Calculated properties

In3LiMg2Na2 (P-4m2, No. 115); r2SCAN meta-GGA; average volume per atom 22.7 A^3/atom